According to HSE06 at r2SCAN's lattice, the Al<sub>Si</sub>-P<sub>Si</sub> complex in 4H-SiC (P6<sub>3</sub>mc) (4H host, C1-symmetric defect of net charge 0) has an average distance between the defect P atom and 4 neighboring C atoms of 1.814 angstrom.